Calculated properties

Within PBEsol on HSE06 geometries, a palladium-on-aluminum substitution in aluminum nitride (AlN) (charge +1, spin 1, about C3v symmetry, nucleus: Pd with 4 N at 2.00 to 2.05 Å, part of the defect and with the most spin) is found to have a local spin population from Voronoi analysis of 0.758 electrons.